Computed values

With r²SCAN, we obtain for BaIrGe2 (Cmcm) a Ba 5d partial density of states at the Fermi level per eV per Ba atom of 0.33, an Ir 5d partial density of states at the Fermi level per eV per Ir atom of 0.46, a Ge 4s partial density of states at the Fermi level per eV per Ge atom of 0.031 and a Ge 4p partial density of states at the Fermi level per eV per Ge atom of 0.30.

Calculations on Zr4Cu3Ga (Pmm2) with r²SCAN yield a nearest-neighbour Cu–Cu distance of 2.51 Å, a shortest Cu–Ga distance of 2.53 Å, a shortest Zr–Cu distance of 2.77 Å and a shortest Zr–Ga distance of 2.79 Å.

Calculations on LaY2Mg3Pt3 (Amm2) with r²SCAN yield a width of the hyperbolic region of 0.00 eV and an avg. Im ε_inter for λ from 800 to 2500 nm of 40.

With r²SCAN+U, we obtain for CsV2MoO8 (P-1) an electron effective mass at 8° from the a axis of 0.76 m₀, an effective mass of electrons (8° from the normal to the a–c plane) of 3.9 m₀ and an effective mass of electrons along the ab-plane normal of 40 m₀.

Calculations on Mg5Pd (Pmma) with r²SCAN yield an interband contribution to ε2 at 0.5 eV of 111, an interband contribution to ε2 at 0.75 eV of 54, an interband contribution to ε2 at 1 eV of 39, an interband contribution to ε2 at 1.25 eV of 32, an interband contribution to ε2 at 1.5 eV of 30 and an interband contribution to ε2 at 2 eV of 12.

With r²SCAN+rVV10, we obtain for KTlIn2Cl8 (I-4) an occupied In 5s band centre relative to the VBM of -6.41 eV, a n(In 5p) per atom summed over filled states of 1.3, a n(Cl 3p) per atom summed over filled states of 5.5 and an occupied Cl 3p band centre relative to the VBM of -1.63 eV.

Calculations on Rb3Na3CdI8 (R-3m) with r²SCAN+rVV10 yield a theoretical VBM–CBM gap of 3.0 eV.

Calculations on CaAg2Al3 (P6/mmm) with r²SCAN yield a Ca 3d partial density of states at the Fermi level per eV per Ca atom of 0.29, an Ag 4d partial density of states at the Fermi level per eV per Ag atom of 0.045 and an Al 3p partial density of states at the Fermi level per eV per Al atom of 0.29.